The reaction O-H* + Mo(MeCp)(CO)2(NO) → O-Mo(CO)2(NO)* + MeCpH (Mo(MeCp)(CO)2(NO) = dicarbonyl(methylcyclopentadienyl)(nitrosyl)molybdenum) at a full inhibitor layer of bis(dimethylamino)dimethylsilane (bound by SiMe2(NMe2)2 + H* → SiC4H12N* + C2H7N; 2.1 per nm²) on amorphous SiO₂ film surface with an areal OH density of 4.1/nm² (1.45 nm² slab cell, gas phase at 10 Pa) was studied in transition-state theory on HSE06-D3(BJ)//r²SCAN+rVV10 (remark: not checked against measurements; from a constrained structure, not a true saddle; one patch of a glass that a learned potential made; the slab has a lower form; with estimated vibrations), where its common logarithm of the net per-site reaction rate in s⁻¹ at 150 °C, competition from other reactions ignored equals -16.0, its common logarithm of the net per-site reaction rate in s⁻¹ at 250 °C, competition from other reactions ignored equals -13.2 and its common logarithm of the net per-site reaction rate in s⁻¹ at 350 °C, competition from other reactions ignored equals -11.2. Within transition-state theory on rev-vdW-DF2//r²SCAN+rVV10, the reaction Ru(tmm)(CO)3 → C7H5O3Ru* + H* (by C-H scission, on the surface's metal atoms; Ru(tmm)(CO)3 = tricarbonyl(trimethylenemethane)ruthenium) on Cu(100) carrying one Cl per two surface atoms in fourfold hollows, c(2×2) ordered (1.01 nm² slab cell, gas phase at 10 Pa) (remark: this method missed its lab check on sticking probabilities; a higher saddle may lie on the way; with estimated vibrations) is found to have a common logarithm of the forward reaction rate coefficient (per second, from the adsorbed state) at 250 °C of -11.9. Within RPBE//r²SCAN+rVV10, the reaction MoO2Br2 → MoO2Br* + Br* on bare tungsten(110) (A = 1.13 nm² per cell) (remark: not checked against measurements) is found to have a ΔEr for forming the adsorbed products from the non-interacting reactants of -3.41 eV. Within rev-vdW-DF2//r²SCAN+rVV10, the reaction Ru(EtCp)2 → C14H17Ru* + H* (by C-H scission, on the surface's metal atoms; Ru(EtCp)2 = bis(ethylcyclopentadienyl)ruthenium) at a full inhibitor layer of benzaldehyde (bound by benzaldehyde → benzaldehyde*; 2.2 per nm²), less one molecule per cell, on clean (100) surface of TiN (A = 1.78 nm² per cell) (remark: not checked against measurements; its electronic state is in doubt; other bonds change too) is found to have a ΔEr for forming the adsorbed products from the non-interacting reactants of -0.32 eV. Within transition-state theory on HSE06-D3(BJ)//r²SCAN+rVV10, HfCl4 adsorbed on a full inhibitor layer of pivalic acid (bound by tBuCOOH + OH* → C5H9O2* + H2O; 3.3 per nm²) on amorphous HfO₂ film surface with an areal OH density of 6.7/nm² (A = 1.19 nm² per cell) (remark: not checked against measurements; it binds more strongly between the inhibitors; one patch of a glass that a learned potential made; rates may be too high at low temperature; with estimated vibrations) is found to have a log10 of the molecular desorption rate constant in s⁻¹ at 150 °C of 11.2, a log10 of the molecular desorption rate constant in s⁻¹ at 250 °C of 12.3 and a log10 of the molecular desorption rate constant in s⁻¹ at 350 °C of 12.9. The reaction Cu(dmap)2 → C10H23CuN2O2* + H* (by C-H scission; Cu(dmap)2 = bis(1-dimethylamino-2-propoxo)copper) on bare ruthenium(0001) (1.57 nm² slab cell, gas phase at 10 Pa) was studied in transition-state theory on optB88-vdW//r²SCAN+rVV10 (remark: r2SCAN+rVV10 missed its lab check on sticking probabilities; other bonds change too; the adsorbed molecule has a nearly broken bond), where its activation energy for reaction out of the adsorbed state from the Arrhenius equation at 250 °C equals 0.73 eV and its common logarithm of the forward reaction rate coefficient (per second, from the adsorbed state) at 250 °C equals 5.5.